First-principles data

rev-vdW-DF2 gives an ordered monolayer of the carboxylic acid C12H22O2 (R-COOH → RCOO* + H*, R = undec-10-enyl, H* on a surface anion) on clean α-Al2O3(0001) surface (molecular coverage 5.11 nm⁻², 1 per periodic cell) a number of gauche bonds in the tails of 0 per cell, a mean number of bonds to the surface of 1 per molecule and a bond length from the molecule's O to the surface's Al of 1.79 Å.

rev-vdW-DF2 gives an ordered monolayer of the phosphonic acid C18H39O3P (R-PO(OH)2 → RPO3H* + H*, R = octadecyl, H* on a surface anion) on bare wurtzite ZnO(10-10) (molecular coverage 2.39 nm⁻², 2 per periodic cell) (remark: protons moved, so the layer isn't quite the equation's product) a number of gauche bonds in the tails of 0 per cell, a mean number of bonds to the surface of 2 per molecule and a mean bond length from the molecule's O to the surface's Zn of 1.95 Å.

rev-vdW-DF2 predicts that an ordered monolayer of the thiol C11H24OS (R-SH → RS* + ½ H2, R = 11-hydroxyundecyl) on bare Co(0001) (3.81 molecules per nm², 1 per cell) has a number of gauche bonds in the tails of 0 per cell, a mean number of bonds to the surface of 3 per molecule and a mean bond length from the molecule's S to the surface's Co of 2.23 Å.

rev-vdW-DF2 gives an ordered monolayer of the thiol C11H24S (R-SH → RS* + ½ H2, R = undecyl) on adsorbate-free Pt(111) surface (molecular coverage 3.75 nm⁻², 1 per periodic cell) a number of gauche bonds in the tails of 0 per cell, a mean number of bonds to the surface of 3 per molecule and a mean bond length from the molecule's S to the surface's Pt of 2.51 Å.